Computed values

Formula & System & Method & Computed band gap [eV] \\
\hline
SiO₂ & film, in (100) orientation,, about 8 Å thick, with selenium in place of the outermost oxygen & PBEsol & 3.41 \\